Calculated properties

| formula | space group | case | method | remark | result |
|---|---|---|---|---|---|
| MoOI3 on Si-terminated hexagonal MoSi2(10-11) | - | - | rev-vdW-DF2 | this method missed its lab check; the surface itself rearranges | surface binding energy of the adsorbate, E_b (negative if bound) -3.72 eV; formation energy (reference phases: Mo(s), HI(g), H2O(g), H2(g)) -4.46 eV |
| amorphous Al2O3 with 7.2 F/nm² | - | reaction Al* + F* + H2(g) → AlH* + HF(g) at a top Al atom (originally bonded to 2 O and 2 F), 1.11 nm² cell | r2SCAN+rVV10 | not checked against measurements; one patch of a glass that a learned potential made; the surface is metastable, as it has a lower form | ΔE_rxn for the ligand-uptake step 1.81 eV |
| non-crystalline In2O3 | - | In atom (bonded to 6 O; 2.81 Å from the defect) at an O vacancy (charge +2; the missing O was bonded to 4 In; nearest metals In at 1.9 Å, In at 2.3 Å, In at 2.6 Å, In at 2.8 Å and In at 3.0 Å) | LAK on r2SCAN geometries | such values missed their lab check, which had only other elements; a learned potential made the glass | C_Q(¹¹⁵In) -192 MHz |
| NH3/Cu(110), clean surface | - | coverage 0.93 per nm², intact | r2SCAN+rVV10 | - | Q_Bader(adsorbate), net 0.10 e; change in work function on adsorption (ΔΦ) -0.82 eV |
| bare W(110) slab | - | reaction Ta(NMe2)5 → Ta(NMe2)4* + NMe2* (Ta(NMe2)5 = pentakis(dimethylamido)tantalum) at a full inhibitor layer of acetylacetone (enol) (bound by Hacac → C5H7O2* + ½ H2; 2.7 per nm²), 1.48 nm² cell, gas at 10 Pa | transition-state theory on rev-vdW-DF2//r2SCAN+rVV10 | not checked against measurements; from a constrained structure, not a true saddle; the final products' energy is unknown; with estimated vibrations | log10 of the net rate per site in s⁻¹ at 150 °C, ignoring competing reactions -59.6; log10 of the net rate per site in s⁻¹ at 250 °C, ignoring competing reactions -49.4; log10 of the net rate per site in s⁻¹ at 350 °C, ignoring competing reactions -42.5 |
| the reaction SiH3F* → SiH3* + F* on Si-terminated PtSi(011) (axes b < a < c) | - | - | r2SCAN+rVV10//rev-vdW-DF2 | not checked against measurements | reaction energy for separately adsorbed reactants and products -1.65 eV |
| arsenic–hafnium neutral-atom pair in isolation | - | lowest electronic state found, classical scattering by the repulsive part of the potential, by centre-of-mass energy | scalar-relativistic r2SCAN | not checked against measurements | transport cross-section σ_tr at E = 100 eV 4.65 Å²; transport cross-section σ_tr at E = 300 eV 2.97 Å²; transport cross-section σ_tr at E = 1000 eV 1.68 Å²; transport cross-section σ_tr at E = 3000 eV 0.942 Å² |
| Sr-Zr co-doped wurtzite AlN with 12.5% Sr and 12.5% Zr on the cation sites | - | stress-free, one quasi-random Al36Sr6Zr6N48 cell, single domain | DFT (PBEsol) | not checked against measurements | 33 component of the piezoelectric stress tensor e 1.49 C m⁻²; 31 component of the piezoelectric stress tensor e -0.63 C m⁻²; 15 component of the piezoelectric stress tensor e -0.37 C m⁻²; e31,f piezoelectric coefficient of a substrate-clamped film -1.29 C m⁻² |
| GaInO4Zn | P2/m | Cr dopant on a Ga site, Ga and Zn ordered in rows, charge 0, spin 3/2, about Cs symmetry, nucleus: Ga with 5 O at 1.90 to 2.14 Å, 3.06 Å from the atom with the most spin | HSE06 hybrid DFT | the isotropic part lacks core polarization | A_iso(⁶⁹Ga) 27.6 MHz; b(⁶⁹Ga) (axial hf term, A∥ = a + 2b) 1.14 MHz |
| O-vacancy defect near the interface of an amorphous HfO2 film on amorphous InGa3Zn2O8 | - | 2.6 Å into the amorphous InGa3Zn2O8 from interface 2, total charge 0, reaction: the O vacancy + H2 → 2 H on its cations | r2SCAN meta-GGA | one path at one site in one model; the H2 is bound to the site; only H's modes are counted; not checked against measurements | zero-point energy correction to the forward activation energy, with hydrogen -0.109 eV; ZPE correction to E_a,fwd with D in place of H -0.077 eV; ΔZPE‡_rev (H) -0.066 eV; ΔZPE‡_rev (D) -0.046 eV; ZPE correction to the reaction energy (H) -0.043 eV; difference in zero-point energy between products and reactants, with deuterium -0.031 eV |
| amorphous In-Ga-O with In:Ga = 3:1 | - | O atom (neighbours Ga at 1.88 Å (which has 4 O), In at 2.06 Å (6 O), In at 2.10 Å (5 O)), defect-free, quenched sample 4, 1 eV broadening, energy scale calibrated to ZnO's measured peak | LAK with a full core hole on r2SCAN geometries | not checked against measurements; a learned potential made the glass | maximum cross-section σ_max of the 1st of 2 O K-edge absorption peaks 1.02 Mb; maximum cross-section σ_max of O K-edge absorption peak 2 of 2 0.79 Mb |
| InGaZnO4 (R3m) with Sn on 4% of the In sites (4.9×10²⁰ cm⁻³) | - | crystal with Ga and Zn in separate layers, periodic array of neutral dopants, at the undoped r2SCAN lattice, no spin-orbit coupling | LAK on r2SCAN geometries | not checked against measurements | number of free electrons per dopant atom 1 |
| β-phase Si3N4(0001) with 6.0 OH and 6.0 NH per square nanometre and F2 adsorbed on it | - | coverage 0.67 per nm², reacted: split into HF (with H from the surface, unbound) and F (on N), 1 F-F bond opened | rev-vdW-DF2//r2SCAN+rVV10 | not checked against measurements; the surface is metastable, as it has a lower form; other products may be lower | energy change on reactive adsorption of the gas-phase molecule (negative if exothermic) -2.37 eV |
| gas-phase dissociation AlBr3(py)⁺ → AlBr3⁺ + pyridine | - | py: pyridine | ωB97M-V//ωB97X-D3(BJ) | not checked against measurements | ΔE_diss(0 K) 3.11 eV |
| amorphous Ga-Zn-O with Ga:Zn = 1:1 | - | O atom (neighbours Ga at 1.84 Å (which has 4 O), Zn at 1.98 Å (4 O), Zn at 2.04 Å (4 O), Zn at 2.21 Å (4 O)), defect-free, quenched sample 1 | r2SCAN ΔSCF | not checked against measurements; a learned potential made the glass | XPS chemical shift ΔE_b of the O 1s level relative to its mean in the defect-free film 0.08 eV |
| the gas-phase dissociative electron attachment e⁻ + SiH3(OH) → SiH2(OH) + H⁻ | - | - | ωB97M-V//ωB97X-D3(BJ) | not checked against measurements | E_th (thermochemical, 0 K) 3.19 eV |
| LaCu4P3 | P4/nmm | r2SCAN structure | HSE06 hybrid DFT | - | product of bulk resistivity and electron mean free path for current along a, with constant mean free path 35.6 ×10⁻¹⁶ Ω m²; c-axis ρ₀λ figure of merit in the constant-mean-free-path approximation 45.4 ×10⁻¹⁶ Ω m²; ρλ product (constant mean free path, from the direction-averaged conductivity) 38.3 ×10⁻¹⁶ Ω m² |
| reaction Ru(cymene)(chd)* → Ru(cyclo[C(C(CH3)2)CHCHC(CH3)CHCH])(chd)* + H* on Ru(0001) | - | chd: 1,3-cyclohexadiene, cymene: p-cymene | harmonic transition-state theory on rev-vdW-DF2 | this method missed its lab check on barriers; a bond is so stretched that an adsorbate may be little more than its pieces | log10 of the site-normalized backward rate constant in s⁻¹ at unit coverages, 300 °C -9.0 |
| Si-doped, O-deficient polar orthorhombic Pca2_1 Hf0.5Zr0.5O2 with Si on 6.25% of cation sites and uncompensated vacancies on 3.12% of O sites | - | stress-free, one quasi-random Hf15Zr15Si2O62 cell | DFT-LDA | not checked against measurements; the polar phase is strongly distorted | theoretical band-gap energy (counting any defect levels) 1.22 eV |
| amorphous HfO2 with 6.7 OH per nm² | - | reaction Hf(NMe2)4 → HfC8H24N4(H)* (in which the surface's O-H bond parts, with what it took from the surface in brackets; Hf(NMe2)4 = tetrakis(dimethylamido)hafnium) at a full inhibitor layer of butylamine (bound by BuNH2 + OH* → C4H10N* + H2O; 4.2 per nm²), less one molecule per cell,, 1.19 nm² cell | ωB97M-V//r2SCAN+rVV10 | not checked against measurements; one patch of a glass that a learned potential made | reaction energy before product desorption, relative to the separated reactants -1.19 eV |
| gaseous GeHI3 | - | name: triiodogermane | binary-encounter-Bethe (BEB) theory on Hartree-Fock orbitals with an ωB97M-V threshold | not checked against measurements | total ionisation cross section σ_ion for 10 eV electrons 0.0916 Å²; total ionisation cross section σ_ion for 12 eV electrons 1.74 Å²; total ionisation cross section σ_ion for 15 eV electrons 5.37 Å²; total ionisation cross section σ_ion for 20 eV electrons 10.3 Å²; total ionisation cross section σ_ion for 30 eV electrons 15.8 Å²; total ionisation cross section σ_ion for 50 eV electrons 18.7 Å² |
| monoclinic Ga2O3 | - | Mg interstitial | r2SCAN with HSE06 band edges | a further charge may be stable; a lower state may be missing | highest stable charge q 2 e; lowest charge state that is stable 0.00 e |
| Se2W | P6_3/mmc | decohesion between adjacent (0001) planes, 2H polytype, cut between atomic planes 3.25 Å apart, with Se outermost on both sides | r2SCAN+rVV10 | - | cohesive stress at a rigid separation of 0.15 Å 0.86 GPa; cohesive stress at a rigid separation of 0.3 Å 1.36 GPa; cohesive stress at a rigid separation of 0.45 Å 1.62 GPa; cohesive stress at a rigid separation of 0.6 Å 1.71 GPa; cohesive stress at a rigid separation of 0.7 Å 1.72 GPa; cohesive stress at a rigid separation of 0.8 Å 1.71 GPa |
| intrinsic stacking fault (ISF) on (111) in random fcc Ag0.917Al0.083 | - | without segregation | RPBE on r2SCAN geometries | the same calculation in r2SCAN missed its lab check | γ_SF 5.3 mJ/m² |
| gaseous Si(OMe)3(OiPr)⁺ | - | doublet, cation of: isopropoxytrimethoxysilane | ωB97X-D3(BJ) | - | shortest center-to-ligand Si-O distance 1.593 Å; largest Si–O separation between centre and ligand 1.764 Å; smallest O–Si–O bond angle 100 deg; max. bond angle O-Si-O 118 deg |
| amorphous In-Ga oxide (In:Ga = 1:2) | - | Ga atom (neighbours O at 1.83, 1.85, 1.94 and 2.15 Å; H at 1.67 Å; nearest metal Ga at 2.90 Å; 1.64 Å from the defect) at an O vacancy holding two H (charge 0; as two H on metals; the missing O was bonded to 4 Ga; nearest metals Ga at 1.6 Å, Ga at 2.1 Å, Ga at 2.3 Å, Ga at 2.3 Å and Ga at 3.2 Å) | LAK ΔSCF on r2SCAN geometries | not checked against measurements; a learned potential made the glass | XPS chemical shift ΔE_b of the Ga 2p level relative to its mean in the defect-free film -0.21 eV |
| the gas-phase dissociative electron attachment e⁻ + Rh(PF3) → Rh + PF3⁻ | - | - | PBE0-D3(BJ)//ωB97X-D3(BJ) | not checked against measurements; a ground state's spin is unsure; an atom's spin-orbit lowering may be too small | E_th (thermochemical, 0 K) 2.37 eV |
| Sb-substituted 4H-SiC (P63mc, 6.25% of C atoms replaced, dopant density 3.0×10²¹ cm⁻³) | - | periodic array of neutral dopants, site beside 4 Si (hexagonal), at the undoped r2SCAN lattice, site symmetry 3m, no spin-orbit coupling | HSE06 on r2SCAN geometries | not checked against measurements; another form is close in energy, and other methods may prefer it; the valence band edge is ill-defined | theoretical mean energy of the second-lowest minority-spin impurity band in the gap (above the valence band edge) 1.19 eV; theoretical bottom of the second-lowest minority-spin impurity band in the gap (above the valence band edge) 0.080 eV; theoretical top of the second-lowest minority-spin impurity band in the gap (above the valence band edge) 1.98 eV; filling of the second-lowest minority-spin impurity band in the gap 100 %; share on Sb of the second-lowest minority-spin impurity band in the gap 45 %; projection of the second-lowest minority-spin in-gap impurity band onto the atoms adjacent to Sb 19 % |
| gaseous MoCpH(CO)2 | - | name: dicarbonyl(cyclopentadienyl)hydridomolybdenum | ωB97X-D3(BJ) | a ground state's spin is unsure | E_ZPE 2.986 eV |
| vacuum-separated ZrO2 (010) slab containing 7 cation planes and constructed from the non-centrosymmetric orthorhombic structure (space group Pca2_1) | - | polar axis c, bare | r2SCAN+rVV10 | not checked against measurements | effective CN in cation plane 1, counted from the surface of higher vacuum energy 4.9; effective CN in cation plane 2, counted from the surface of higher vacuum energy 6.3; effective CN in cation plane 3, counted from the surface of higher vacuum energy 6.2; effective CN in cation plane 4, counted from the surface of higher vacuum energy 6.8; effective CN in cation plane 5, counted from the surface of higher vacuum energy 6.8; effective CN in cation plane 6, counted from the surface of higher vacuum energy 6.8 |
| vacuum-separated Hf0.5Zr0.5O2 (100) slab containing 6 cation planes and constructed from the non-centrosymmetric orthorhombic structure (space group Pca2_1) | - | polar axis c, Hf and Zr in alternate planes, 1×2 cell, bare, doped with 1 La for Hf and 1 interstitial H per 51 Å² cell, dopants in the second cation layer at the face with the lower vacuum level before doping | LDA on r2SCAN+rVV10 geometries | not checked against measurements; includes a move of the H to the surface | energy to dissolve hexagonal La2O3 along with H2O in the host and precipitate monoclinic HfO2 -0.697 eV per La; doping-induced shift in the vacuum-level offset (high-E_vac side minus low-E_vac side, as assigned before doping) 0.71 eV |
| amorphous In-Ga-Zn-O (In:Ga:Zn = 1:3:6) | - | O atom (bonded to 1 Ga and 3 Zn; 3.48 Å from the defect) at an O vacancy (charge 0; the missing O was bonded to 1 In, 1 Ga and 1 Zn; nearest metals Ga at 1.7 Å, In at 1.8 Å, Zn at 2.5 Å, Zn at 3.3 Å and Zn at 3.5 Å) | LAK on r2SCAN geometries | such values missed their lab check; a learned potential made the glass | electric quadrupole coupling constant C_Q of the O-17 nucleus -2.65 MHz |